{"compound": "KSr2Ni2O6", "space_group": "P-1", "method": "r2SCANh", "calculated bandgap energy [eV]": 2.16}